Calculated properties

| Formula | Space group | Theory | G [GPa] | Young's modulus of elasticity [GPa] | expt. |
|---|---|---|---|---|---|
| β-MoB | Cmcm | r2SCAN | 207 | 513 | MoB (α, I41/amd): Young's modulus = 345 GPa (298 K) |
| TiV3O6 | R3, No. 146 | r2SCAN | 99 | 258 | - |
| NdNiB5O10 | P21/c, No. 14 | r2SCAN | 84 | 216 | - |
| MgZn2As2 | P-3m1, No. 164 | r2SCAN+rVV10 | 37 | 96 | - |